According to DFT-r2SCAN, orthorhombic boron monoxide [Pnnm, No. 58] (remark: with a line 98% as strong at 530 cm⁻¹) has a position of the strongest Raman peak above 50 cm⁻¹ of 1378 1/cm.